Compound & Symmetry & Case & Theory & Share of antisites at 1000 K by a learned potential's cluster expansion [%] & Ordering energy by a learned potential's cluster expansion [meV per atom] \\
\hline
TiPt$_5$Si & P4/mmm, #123 & pair: Pt Ti & PET-MAD, in a cluster expansion on structures that the potential relaxed and DFT didn't & 0.0 & 238 \\